Calculations on the reaction Sc(Me-amd)3(g) + 3 Al(C2H5)3(g) → Al3Sc(s) + 3 CH3CHNCH3(g) + 9 C2H4(g) + 3 HCN(g) + 6 H2(g) (Me-amd: N,N'-dimethylacetamidinate) with RPBE//rev-vdW-DF2 (remark: this method missed its lab check, putting depositions too far uphill) yield a reaction Gibbs energy at 200 °C with all gaseous species at partial pressures of 1 bar of 0.31 eV.